First-principles data

Formula, Symmetry, Method, Result, experiment
LaCuOS (lanthanum copper oxysulfide), P4/nmm, GGA-PBEsol, computed smallest direct gap 1.53 eV, "band gap = 3.1 eV (ZrCuSiAs type, direct)"
CsCl-type caesium iodide, Pm3̄m, GGA-PBE, ΔHf -1.54 eV/atom, "formation enthalpy = -346.6 kJ/mol (B2, 298.15 K)"